Calculated properties

Formula  System  Functional  Remark  IIR per cell (E ⊥ surface) [km/mol]
amorphous SiO2 with 4.1 OH per nm²  band of the scissor of CH2 bonded to C and N (mixed with the antisymmetric deformation of CH3 bonded to C; one mode per cell) at the reacting site after the step O-H* + SiMe3(NEt2) → O-SiMe2(NEt2)* + CH4, 1.5 nm² cell  rev-vdW-DF2  not checked against measurements; one small patch, and a learned potential made the glass; the product may have lower forms  0.2